SiH3F adsorbed on Ni-terminated δ-Ni2Si(100) (axes b < a < c) was studied in rev-vdW-DF2, where its shortest bond from adsorbate Si to surface Ni equals 2.32 Å, its shortest bond from adsorbate H to surface Ni equals 1.52 Å, its F-Si bond length within the adsorbate equals 1.62 Å and its longest Si-H bond length within the adsorbate equals 1.80 Å.

Within RPBE, SiH4 adsorbed on a bare NiSi(010) slab, Pnma convention with the shortest lattice constant along b (coverage 0.89 per nm², intact) (remark: the thin slab distorts; the surface is metastable, as it has a lower form; at best metastable, as a reacted form is lower in r2SCAN+rVV10) is found to have a shortest bond from adsorbate Si to surface Ni of 2.38 Å.

SiClCH3 adsorbed on Ni(111) was studied in rev-vdW-DF2, where its shortest bond from adsorbate Si to surface Ni equals 2.19 Å, its shortest bond from adsorbate Cl to surface Ni equals 2.42 Å, its C-H bond length within the adsorbate equals 1.10 Å, its C-Si bond length within the adsorbate equals 1.87 Å and its Si-Cl bond length within the adsorbate equals 2.22 Å.

adsorbed SiH2Cl2 on clean NiAl(110) (coverage 1.08 per nm², intact) was studied in r²SCAN+rVV10 (remark: partly dissociated, with a bond stretched by over 18%), where its shortest bond from adsorbate Si to surface Ni equals 2.25 Å, its shortest bond from adsorbate H to surface Ni equals 1.53 Å, its largest change in Si-H bond length on adsorption equals 0.301 Å and its largest change in Si-Cl bond length on adsorption equals 0.040 Å.

Within rev-vdW-DF2, adsorbed SiHCH3 on Si-terminated NiSi2(111) is found to have a shortest bond from adsorbate Si to surface Ni of 2.37 Å, a shortest bond from adsorbate Si to surface Si of 2.46 Å, a C-H bond length within the adsorbate of 1.10 Å, a C-Si bond length within the adsorbate of 1.88 Å and a Si-H bond length within the adsorbate of 1.50 Å.